Simulation summary

| compound | space group | theory | remark | energy of mixing from CoRhAs2 and FeRhAs2 in the Pmn21 structure [meV/atom] |
|---|---|---|---|---|
| FeCoRh2As4 | Cc | DFT-LDA | doubtful: it includes the strain energy of another functional's geometry | -6.571 |
| Rh4Co3FeAs8 | #8 | hybrid DFT (HSE06) | doubtful: it includes the strain energy of another functional's geometry | 0.960 |